Computed values

r2SCAN meta-GGA predicts that Y on C's site in 4H-SiC [P63mc] (4H polytype, quasi-cubic (k) C site, charge +2, 1 unpaired electron, Y relaxed off the site) has an off-center displacement of Y of 0.98 Å. r2SCAN meta-GGA gives Y on the Al site (Y(Al)) in wurtzite AlN (uncharged) an off-center displacement of Y of 0.06 Å. r2SCAN meta-GGA gives Y on the Ga site (Y(Ga)) in wurtzite GaN [P6_3mc, no. 186] (uncharged) an off-center displacement of Y of 0.05 Å.